Calculated properties

The recoil ejection of Hf from the surface of rearranged form of bare monoclinic HfO2(001) (kick 50° from the outward normal at a random open azimuth to the Hf atom, which has 5 Hf-O bonds to the surface and lies 0.92 Å below the highest atom, 1.06 nm² cell at 0 K, one trajectory after a recoil of 41.04 eV) was studied in r²SCAN molecular dynamics (remark: may be off, as the trajectory didn't conserve energy well), where its ΔPE at 12.3 fs equals 3.59 eV, its ΔPE at 25.65 fs equals 8.00 eV, its ΔPE at 38.64 fs equals 10.73 eV, its ΔPE at 54.2 fs equals 13.03 eV, its ΔPE at 71 fs equals 14.32 eV and its ΔPE at 90.57 fs equals 14.54 eV.

One impact of a neutral 50 eV Ar atom on bare W(110) slab (incident 30° off normal, on a line 0.55 Å from W at the top and 0.63 Å from W 2.1 Å below the top, slab at 0 K, depth measured down from the highest host atom, negative above it) was studied in r²SCAN molecular dynamics (remark: one trajectory, not a mean), where its ΔPE at 0.8 fs equals -0.03 eV, its ΔPE at 5 fs equals 0.00 eV, its ΔPE at 9.2 fs equals 0.17 eV, its ΔPE at 13.4 fs equals 0.74 eV, its ΔPE at 17.6 fs equals 3.15 eV and its ΔPE at 22.2 fs equals 22.37 eV.

Within r²SCAN molecular dynamics, the recoil ejection of Mo from the surface of initially bare Mo(110), then modified (added N: 4.8 per nm²) (kick along the outward normal to the Mo atom, which has 10 Mo-Mo and 2 Mo-N bonds to the surface and lies 0.94 Å below the highest atom, 0.84 nm² cell at 0 K, one trajectory after a recoil of 10.45 eV) is found to have a ΔPE at 109.38 fs of 7.35 eV, a ΔPE at 140.26 fs of 8.45 eV, a ΔPE at 182.36 fs of 8.66 eV and a ΔPE at 241.31 fs of 8.43 eV.

One impact of a neutral 50 eV Ar atom on partially Cl-substituted H–Si(111), one H per top Si atom before 5.2 H→Cl exchanges per nm² (0° incidence (along the normal), aimed 0.1 Å from the top Si atom, passing an H 1.5 Å above the top at 0.10 Å and an Si at the top at 0.10 Å, slab temperature 0 K, depths from the uppermost host atom, positive into the slab) was studied in r²SCAN molecular dynamics (remark: one trajectory, not a mean), where its ΔPE at 432.4 fs equals 12.16 eV.

Within r²SCAN molecular dynamics, one impact of a neutral 15 eV Ar atom on initially bare Cu(111), after adding 9.1 Cl per nm² (incident along the normal, aimed at a point 0.1 Å from the highest Cu atom, on a line that passes 1.83 Å from Cl 1.6 Å above the top and 1.97 Å from Cl 1.6 Å above the top, slab at 0 K, depths below the host's highest atom, negative above it) (remark: one trajectory, not a mean) is found to have a ΔPE at 1.3 fs of -0.02 eV, a ΔPE at 8.9 fs of 0.11 eV, a ΔPE at 16.7 fs of 1.11 eV, a ΔPE at 25 fs of 4.51 eV, a ΔPE at 31 fs of 7.18 eV and a ΔPE at 38.9 fs of 7.80 eV.

Within r²SCAN molecular dynamics, the recoil ejection of F from the surface of F/Al(110) at a coverage of 13.3 atoms/nm² (outermost F atom with 1 F-Al bond to the surface, 9.392 eV recoil along the outward surface normal, 0.90 nm² cell, 0 K, single trajectory) is found to have a ΔPE at 59.7 fs of 6.70 eV.

One impact of a neutral 25 eV Ar atom on pristine (1̄11) facet of m-ZrO₂ (incident normal to the surface, aimed at a point 0.1 Å from the highest Zr atom, on a line 1.71 Å from O at the top and 0.10 Å from Zr 0.9 Å under the top, slab at 0 K, depths below the host's highest atom, with negative values above it) was studied in r²SCAN molecular dynamics (remark: one trajectory, not a mean), where its ΔPE at 40.9 fs equals 4.99 eV, its ΔPE at 55.2 fs equals 7.65 eV, its ΔPE at 67.5 fs equals 10.14 eV, its ΔPE at 108.3 fs equals 13.99 eV and its ΔPE at 274.4 fs equals 9.15 eV.

Within r²SCAN molecular dynamics, the recoil ejection of SiO from the surface of Si₀.₅Ge₀.₅(100)-(2 × 1) with singly H-capped dimer atoms and 13.1 × 10¹⁴ cm⁻² of added O (22.4 eV outward recoil normal to the surface applied to all of SiO including shared ligands, one trajectory, 3 Si-O and 1 O-Si bonds to the surface, Si 4.83 Å below the highest atom, A = 1.22 nm², T = 0 K) is found to have a ΔPE at 64.47 fs of 14.48 eV, a ΔPE at 81.25 fs of 16.58 eV, a ΔPE at 103.75 fs of 16.76 eV, a ΔPE at 129.25 fs of 15.01 eV, a ΔPE at 159.11 fs of 15.06 eV and a ΔPE at 191.71 fs of 15.82 eV.

The recoil ejection of O from the surface of fluorinated bixbyite In2O3(111), with 10.1 F per nm² (1.78 nm² slab at 0 K, O launched at 8.522 eV along the outward normal from 2.36 Å below the top atom, 4 bonds to substrate In, single run) was studied in r²SCAN molecular dynamics, where its ΔPE at 66.39 fs equals 6.98 eV and its ΔPE at 84.39 fs equals 7.07 eV.

Within r²SCAN molecular dynamics, the recoil ejection of TiH from the surface of (100) surface of TiN, initially bare, with 5.6 hydrogen atoms added per square nanometer (single trajectory, E_recoil = 9.044 eV, TiH with its bridging ligands kicked collectively along the outward normal, 4 Ti–N + 3 H–Ti bonds to the surface, Ti depth 2.37 Å below the top atom, cell area 0.71 nm², 0 K) is found to have a ΔPE at 97.67 fs of 7.50 eV, a ΔPE at 127.53 fs of 7.57 eV and a ΔPE at 161.4 fs of 7.64 eV.

Within r²SCAN molecular dynamics, the recoil ejection of H from the surface of AlN(101̄0) with every top-layer Al capped by one OH group and every top-layer N capped by one H (outermost H atom with 1 H-O bond to the surface, 6.419 eV recoil along the outward surface normal, 0.93 nm² cell, 0 K, single trajectory) is found to have a ΔPE at 1.61 fs of 1.74 eV, a ΔPE at 3.69 fs of 4.09 eV, a ΔPE at 7.36 fs of 5.25 eV, a ΔPE at 15.4 fs of 5.60 eV, a ΔPE at 23.04 fs of 5.62 eV and a ΔPE at 32.24 fs of 5.58 eV.

Within r²SCAN molecular dynamics, the recoil ejection of HF from the surface of (100) germanium substrate, originally bare with buckled dimers in a p(2×2) pattern, that has taken up 6.3 × 10¹⁴ HF/cm² (HF with no covalent bonds to the surface and its F outermost, kicked as a whole along the outward normal with 1.415 eV, 1.28 nm² cell, 0 K, single trajectory) (remark: may be off, as the trajectory didn't conserve energy well) is found to have a ΔPE at 14.8 fs of 0.20 eV, a ΔPE at 29.8 fs of 0.41 eV, a ΔPE at 47.8 fs of 0.56 eV, a ΔPE at 65.8 fs of 0.61 eV, a ΔPE at 86.8 fs of 0.59 eV and a ΔPE at 110.8 fs of 0.63 eV.

Within r²SCAN molecular dynamics, the recoil ejection of SiH from the surface of 4H-SiC(0001) with each top-layer Si atom saturated by one H (SiH launched as a whole with 13.21 eV along the outward normal, its Si having 3 bonds to surface C and lying 1.49 Å below the outermost atom, 0.98 nm² surface cell, T = 0 K, single trajectory) is found to have a ΔPE at 5.9 fs of 2.01 eV, a ΔPE at 12.59 fs of 5.74 eV, a ΔPE at 21.03 fs of 9.34 eV, a ΔPE at 34.53 fs of 11.04 eV, a ΔPE at 54.03 fs of 10.90 eV and a ΔPE at 76.53 fs of 11.05 eV.

The recoil ejection of Al(OH) from the surface of hydroxylated α-Al2O3(1-102), with 4.1 terminal OH and 4.1 bridging OH per nm² (Al(OH) launched as a whole with 20.88 eV along the outward normal, its Al having 5 bonds to surface O and lying 2.26 Å below the outermost atom, 1.22 nm² surface cell, T = 0 K, single trajectory) was studied in r²SCAN molecular dynamics, where its ΔPE at 5.63 fs equals 1.33 eV, its ΔPE at 11.48 fs equals 3.86 eV, its ΔPE at 17.89 fs equals 6.64 eV, its ΔPE at 25.24 fs equals 9.27 eV, its ΔPE at 32.32 fs equals 11.04 eV and its ΔPE at 42.82 fs equals 12.24 eV.